GGA-PBEsol gives HfSi5N8 (Pm) a length of lattice vector a of 7.772 Å, a b-axis lattice constant of 2.986 Å, a unit cell dimension c of 7.806 Å, a D_calc of 4.475 g/cm^3, a mean NN distance of 1.752 Å and a β angle of the conventional unit cell of 118.0 deg.